Simulation summary

| Crystal | System | Functional | Remark | Result |
|---|---|---|---|---|
| (0001)-oriented β-Si$_3$N$_4$ with surface concentrations of 6.0 × 10¹⁴ NH$_2$/cm² and 6.0 × 10¹⁴ NH/cm² | surface N atom (bonded to 2 H and Si, and to Al of the adsorbate; donating an H bond to N; level with the adsorbate-free surface's top heavy atom; one of 2 alike) beside the adsorbed product of the step N-H* + AlCl3 → N-AlCl2* + HCl, θ = 0.67 nm⁻² | HSE06 ΔSCF on r²SCAN+rVV10 geometries | its lab check passed, but had no case like this; the product may have lower forms | core-level N 1s binding energy (from the vacuum level of the adsorbate-free surface, calibrated to one measured line) 402.92 eV; core-level N 1s binding-energy shift (relative to the substrate's own line) 2.49 eV |
| amorphous SiO$_2$ with a surface OH density of 4.1 nm⁻² | N atom (in a molecule with no bond to the surface; bonded to 2 H and N; accepting 2 H bonds from O; one of 2 alike) of intact adsorbed N2H4, θ = 0.69 nm⁻² | r²SCAN ΔSCF on r²SCAN+rVV10 geometries | its lab check passed, but had no case like this; one small patch, and a learned potential made the glass; the surface is metastable, as it has a lower form | core-level N 1s binding energy (from the vacuum level of the adsorbate-free surface, calibrated to one measured line) 407.03 eV |